DFT results

[SCAN] Ti3Co3SiGe2 (No. 174): net magnetization = 0.19 μB/atom